First-principles data

With SevenNet-l3i5 (machine-learned potential), we obtain for PtPdGeSi (space group Pm) a G_VRH of 28.73 GPa, a VRH Young's modulus of 80.70 GPa, a ν_VRH of 0.404, a polycrystalline P-wave velocity of 4.151 km s⁻¹, an isotropic aggregate VS of 1.664 km s⁻¹ and a Debye temperature from elastic constants of 222.2 K. Calculations on Br2Sr2Te (space group R-3m) with HSE06+D3 yield a unit cell dimension a of 4.647 Å, a unit-cell edge length c of 30.22 Å, a crystal density of 4.078 g/cm³ and a mean nearest-neighbor separation of 3.119 Å. With r²SCAN+rVV10, we obtain for NbSe3Sn2Te3 (space group P3m1) a crystal density of 6.292 g/cm³, a mean nearest-neighbor separation of 2.782 Å, a unit cell dimension a of 3.848 Å, a unit-cell edge length c of 19.56 Å and an average of the 6 shortest interatomic distances from the Sn site of 2.812 Å. Calculations on TaNi (space group Pnma) with r²SCAN+rVV10 yield a V/N of 14.2 Å^3/atom. With DFT (PBEsol), we obtain for MoCl3 (space group Pm-3m) (at 0.5 GPa) a DOS near EF (about ±0.2 eV) of 1.139 states/eV per atom and a mean Fermi speed of 4.036 10⁵ m/s. Calculations on C12H16Cl2AuN4O2 (space group P-1) with r²SCAN+D3(BJ) yield a V/N of 10.0 Å^3/atom. Calculations on Al5Co2Ni2Pt (space group P4mm) (P4mm order with 27% unlike pairs) with r2SCAN meta-GGA yield a V/N of 12.1 Å^3/atom. Calculations on CsHgN3O6 (space group R3) (-4.5% biaxial strain in the (0001) plane, other dimensions held) with HSEsol yield a computed minimum direct band gap of 3.793 eV. With DFT (PBEsol), we obtain for CuSb3Sr2Zn2 (space group P63/mmc) (at 2 GPa) a V/N of 25.0 Å^3/atom. With SevenNet-l3i5 (machine-learned potential), we obtain for F2MoOTl (space group P4/mmm) (remark: without LO-TO splitting) a highest-frequency Γ mode without LO–TO splitting of 512 cm^-1. With HSE06 hybrid DFT, we obtain for silicon dioxide (space group Cc) (+3% shear strain between [010] and [001]) a mean nearest-neighbor separation of 1.606 Å, a minimum first-shell distance around Si of 1.602 Å and a longest Si–neighbour distance in the first coordination sphere of 1.611 Å. Calculations on CuFSSr (space group P4/nmm) (-1.2% uniaxial strain along [001]) with M08-SO yield an onset of the high-absorption region (α ≥ 10/μm) of 5.996 eV, a reflectance R at λ = 589 nm of 11.06 %, an index of refraction n for 589 nm light of 1.997, an optical constant k at λ = 589 nm of 0.000, an index of refraction n for 193 nm light of 2.592 and an optical constant k at λ = 193 nm of 0.278.